According to PET-OMat-S (machine-learned potential), ordered Ta₀.₂₅Nb₀.₇₅N in C2/m has a transverse sound velocity v_t of the polycrystalline aggregate of 4.234 km s⁻¹ and a θ_D from elastic constants of 633.3 K.